Simulation summary

compound, space group, case, functional, remark, result
rocksalt titanium carbide, -, niobium-for-titanium substitution, r2SCAN, not checked against measurements, isotropic elastic dipole (positive for lattice expansion) 4.0 eV
monoclinic zirconia, "P21/c, No. 14", "pair made of a gallium-for-zirconium substitution and a lanthanum-for-zirconium substitution, q = -1, S = 1/2, approximately C1 symmetry", HSE06, this charge is never the stable one, combined contribution of all gallium atoms to the net spin magnetisation -0.01 electrons; combined contribution of all lanthanum atoms to the net spin magnetisation 0.01 electrons; combined contribution of all oxygen atoms to the net spin magnetisation 1.02 electrons; combined contribution of all zirconium atoms to the net spin magnetisation -0.03 electrons